{"formula": "trigonal InSnCrCl₆", "sg": "P3, No. 143", "case": "[11̄00], [112̄0] shear strain component = +4.5%", "xc": "rVV10", "highest spin magnetic moment among all atomic sites [Bohr magnetons]": 2.702, "E_strain [meV per atom]": 1.992, "τ [GPa]": 0.566}
{"formula": "B2PAs", "sg": "I-42d", "case": "+1.6% uniaxial strain along [001]", "xc": "HSE", "computed lowest direct bandgap [eV]": 2.193, "reciprocal of the direction-averaged inverse hole effective mass [m0]": 0.256, "E_strain [meV per atom]": 2.968, "stress along the uniaxial loading direction (positive for tension) [GPa]": 4.848}
{"formula": "cubic Mn₂CoSi", "sg": "F4̄3m, No. 216", "case": "keeping the Mn₂CoZn lattice", "xc": "r²SCAN", "N(E) within ~0.2 eV of EF [states/eV per atom]": 0.625, "average Fermi velocity [10⁵ m/s]": 3.558, "spin polarization near EF [%]": -42.77, "highest spin magnetic moment among all atomic sites [Bohr magnetons]": 3.710}
{"formula": "orthorhombic Mo₂RhNi", "sg": "Pmmn, No. 59", "case": "biaxial ε∥ = +1.5%, (001) plane", "xc": "r²SCAN", "largest Rh–ligand distance in the first coordination shell [angstrom]": 2.793, "perpendicular strain ε⊥ along the (001) normal [%]": -1.171}
{"formula": "monoclinic Mg₂MnIBr₅", "sg": "Cm, No. 8", "case": "↑↓↑↓ spin stacking of (010) planes", "xc": "MS0", "magnetization M [Bohr magnetons per atom]": 0.0}
{"formula": "SO2", "sg": "Aea2", "xc": "HSE06+D3", "computed electronic band gap [eV]": 4.5}
{"formula": "hexagonal Sn₄CdTe₅", "sg": "P6̄m2, No. 187", "xc": "r²SCAN", "ρ [g/cc]": 5.217, "⟨dNN⟩ [angstrom]": 3.075, "length of lattice vector a [angstrom]": 5.337, "unit-cell parameter c [angstrom]": 31.62, "mean Sn-site bond distance (CN = 4) [angstrom]": 3.100}
{"formula": "rhombohedral SiGe₄", "sg": "R3̄m, No. 166", "case": "at 1.5 gigapascals", "xc": "GFN1-xTB (tight binding)", "V/N [Å^3/atom]": 23}
{"formula": "tetragonal WAl₃", "sg": "I4/mmm, No. 139", "xc": "mBEEF", "heat of formation [eV atom⁻¹]": -0.1}
{"formula": "orthorhombic Sc₄Bi₃Te", "sg": "Cmmm, No. 65", "xc": "r²SCAN", "V/N [Å^3/atom]": 27}
{"formula": "cubic CdIrNiGa", "sg": "F4̄3m, No. 216", "xc": "PBEsol+DMFT", "highest long-lived on-site d-electron moment in the paramagnetic (PM) phase [Bohr magnetons]": 0.107, "instantaneous d-shell moment (maximum over sites) [Bohr magnetons]": 0.947, "quasiparticle mass renormalisation": 1.251}
{"formula": "orthorhombic CsPbI₃", "sg": "Cmcm, No. 63", "case": "biaxial ε∥ = -0.8%, (001) plane", "xc": "HSE", "computed electronic band gap [eV]": 3.1}
{"formula": "tetragonal LiLa₂AgO₂S₂", "sg": "P4̄m2, No. 115", "xc": "DSH", "computed lowest direct bandgap [eV]": 3.850}
{"formula": "rhombohedral MgCd₃STe₃", "sg": "R3m, No. 160", "xc": "PET-OMat-S (machine-learned potential)", "bulk modulus [GPa]": 37}
{"formula": "trigonal Ti₂Ni₁₂Si₇", "sg": "P3̄, No. 147", "xc": "GGA-PBEsol", "V/N [Å^3/atom]": 12}
{"formula": "tetragonal Tl₂MnSnTe₄", "sg": "I4̄2m, No. 121", "xc": "r²SCAN", "highest spin magnetic moment among all atomic sites [Bohr magnetons]": 4.372}